We ran r2SCAN with a full core hole on an O atom (neighbours Ga at 1.84 Å (which has 4 O), In at 2.09 Å (5 O), In at 2.16 Å (6 O)) in amorphous In-Ga-Zn oxide (In:Ga:Zn = 1:3:2) (defect-free, quenched sample 3, 1 eV broadening, energy scale calibrated to ZnO's measured peak) (remark: such values missed their lab check; a learned potential made the glass) and found that its O K-edge onset energy (σ = 0.25 Mb) is 531.78 eV, its O K-edge XAS intensity-weighted average energy (IWAE, 528–548 eV) is 538.63 eV, its oxygen K-edge absorption peak energy (1st of 6 peaks) is 533.1 eV, its O K-edge NEXAFS peak energy (2nd peak out of 6) is 535.2 eV, its O K-edge XAS peak energy E_peak (3rd of 6) is 537.2 eV and its E_peak (O K-edge XAS, peak 4 of 6) is 538.9 eV.
When a substitutional As impurity at the Si site (AsSi) in β-Si3N4 (q = +1, defect density 1×10²⁰ cm⁻³, without phonon-carrier scattering, orientational average) is calculated with r2SCAN + T-matrix and Boltzmann transport (remark: this method missed its lab check on dopants that give free carriers; the defect's scattering is probably a little low; this method makes the pure crystal's conductivity far too high), the lattice thermal conductivity (LTC) at T = 200 K is 171 W m-1 K-1, the lattice thermal conductivity (LTC) at T = 400 K is 87.3 W m-1 K-1 and the lattice thermal conductivity (LTC) at T = 600 K is 59.6 W m-1 K-1.
We ran LAK on r2SCAN geometries on a Ga atom (neighbours O at 1.86, 1.91 and 2.07 Å; nearest metal Zn at 3.17 Å; 1.57 Å from the defect) with the most spin in its sphere at an O vacancy (charge +1; the missing O was bonded to 2 Ga and 1 Zn; nearest metals Ga at 1.6 Å, Zn at 2.6 Å, Ga at 2.7 Å, Ga at 3.1 Å and Zn at 3.2 Å) in a-GaZnO (Ga:Zn = 1:1) (remark: not checked against measurements; a learned potential made the glass; the isotropic part lacks core polarization; this form is never the stable one in HSE06) and found that its Ga-69 isotropic HFCC is 4385 MHz, its ⁶⁹Ga principal HFCC (smallest in magnitude) is 4308 MHz, its intermediate-magnitude principal component of the gallium-69 hyperfine interaction is 4309 MHz and its largest-magnitude ⁶⁹Ga A-tensor principal component is 4539 MHz.
When the etch step (*Si)2(*SiF)Si• + NF3(g) → (*Si)2(*SiF)SiF + NF2(g) (the dangling bond taking F from NF3) on F/Si(100)-(2×1) with F-Si-Si-F dimers (simulation cell of 1.18 nm²) is calculated with transition-state theory on HSE06-D3(BJ)//r2SCAN+rVV10 (remark: this method missed its lab check on barriers; semilocal DFT tends to lower or remove radicals' barriers), the log10 of the reaction rate per free site in s⁻¹ from the gas phase at 1 Torr and 25 °C is -0.6, the log10 of the reaction rate per free site in s⁻¹ from the gas phase at 1 Torr and 250 °C is 1.0, the log10 of the reaction rate per free site in s⁻¹ from the gas phase at 1 Torr and 600 °C is 2.0 and the log base 10 of the per-second reaction rate constant of the adsorbed species at 25 °C is 8.4.
When the N_O defect in melt-quenched amorphous InGaZnO4 (quench rate: 3 K/ps) (O site, d(Ga–O) = 1.89, 1.89, 1.92 Å in the defect-free cell, E_F = E_CBM, chemical potentials from ½N2 and ½O2) is calculated with HSE06 (remark: a learned potential made the glass; not checked against measurements, and a related check on crystals missed; one site in one model; includes a lasting rearrangement of the glass), the defect formation energy, q = +1 is 5.08 eV.
When HfCl4 adsorbed on a full inhibitor layer of ethanol (bound by EtOH → C2H5O* + ½ H2; 4.7 per nm²), less one molecule per cell, on bare Cu(111) (1.48 nm² cell) is calculated with transition-state theory on r2SCAN+rVV10 (remark: not checked against measurements; includes a rearrangement of the surface; the inhibitors move aside, over an unknown barrier; with estimated vibrations), the Arrhenius E_a for molecular desorption at 250 °C is 2.47 eV, the log10 of the frequency factor for molecular desorption in s⁻¹ at 250 °C is 16.8, the log10 k_des (k_des in s⁻¹) for desorption of the intact molecule at 150 °C is -12.6, the log10 k_des (k_des in s⁻¹) for desorption of the intact molecule at 250 °C is -7.0 and the log10 k_des (k_des in s⁻¹) for desorption of the intact molecule at 350 °C is -3.2.
We ran rev-vdW-DF2//r2SCAN+rVV10 on the reaction Hf(NMe2)4 → C8H23HfN4* + H* (by C-H scission, on the surface's metal atoms; Hf(NMe2)4 = tetrakis(dimethylamido)hafnium) at a full inhibitor layer of bis(dimethylamino)dimethylsilane (bound by SiMe2(NMe2)2 → SiC4H12N* + C2H6N*; 1.1 per nm²), less one molecule per cell, on clean TiN(100) surface (A = 1.78 nm² per cell) (remark: not checked against measurements) and found that its transition-state level, with the zero of energy at the separated reactants is -0.11 eV, its activation barrier relative to the adsorbed state is 2.44 eV and its increase in TS energy caused by the inhibitor, relative to the uninhibited surface, each at its best site is 1.39 eV.
When the 1:1 reaction of gaseous TiBr4 and Si3H8 yielding solid TiSi plus 2 SiBr2 and 4 H2 in the gas phase is calculated with RPBE//rev-vdW-DF2 (remark: this method missed its lab check, putting depositions too far uphill), the ΔE_elec of reaction is 2.80 eV, the free energy of reaction, ΔG_r, at 200 °C and a partial pressure of 1 bar for each gas is 0.36 eV, the free energy of reaction, ΔG_r, at 300 °C and a partial pressure of 1 bar for each gas is -0.10 eV and the free energy of reaction, ΔG_r, at 400 °C and a partial pressure of 1 bar for each gas is -0.56 eV.
When C_Si at a single Shockley stacking fault (1SSF) of type (3,1) on (0001) in SiC (space group P6_3mc) (4H, Zhdanov sequence towards the Si face, q = 0) is calculated with r2SCAN (VASP), the relaxation volume at a bulk-like site far from the fault plane is -9.6 Å3.
When the aqueous conversion of [VF5(H2O)]²⁻ (octahedral, triplet) to [VF5]²⁻ (trigonal bipyramidal, triplet) (reaction balanced with liquid water) is calculated with PBE0-D3(BJ)/SMD//B3LYP-D4 with no outer waters (remark: not checked against measurements), the standard-state Gibbs free energy change (25 °C) is 5.7 kJ/mol.
We ran r²SCAN on wurtzite AlN with Mg on 25% of the cation sites and Ta on 12.5% of the cation sites ((0001) film at +2% biaxial strain, one quasi-random Al30Mg12Ta6N48 cell, single domain) (remark: not checked against measurements) and found that its stress-form piezoelectric constant (e33) is 2.67 C/m², its stress-form piezoelectric constant (e31) is -0.43 C/m², its stress-form piezoelectric constant (e15) is -0.12 C/m² and its piezoelectric modulus e31,f of a laterally clamped film is -2.09 C/m².
When a free-standing (001) film of 8 cation layers cut from polar orthorhombic (Pca21) Hf0.5Zr0.5O2 (polar axis c, Hf and Zr in alternate planes, with 2 H2O taken up on each face and 1 × (H⁺ taken off on the positive face and H⁺ added on the negative face) per 26 Å² cell) is calculated with one-shot HSE06 on r2SCAN+rVV10 orbitals and geometries (remark: this method missed its lab check; sensitive to the arrangement of H; the k-mesh can miss a band edge), the bulk-referenced ionization potential of the positively polarized surface is 6.86 eV and the ionisation energy I from bulk E_v at the surface with negative bound charge is 6.14 eV.